Formula	Symmetry	Case	Theory	Result
Ti5TaAlSnO	Pmn21, #31	(212) surface plane	r2SCAN	γ_surf 1.81 J/m²
Pt2B	R3m, #160	-	r2SCAN	density ρ 17.38 g cm⁻³; decomposition energy ΔEd (compound minus competing phases) 77 meV per atom; energy of cohesion 6.06 eV per atom; Fermi-level density of states 0.55 per eV per atom